DFT results

Q: What does PBE give for Mg2CdZnSe4 in Pm (-2% uniaxial strain along [100])?
A: The largest Se–ligand distance in the first coordination shell is 2.663 Å and the mean lateral strain ε_lat is 0.606 %.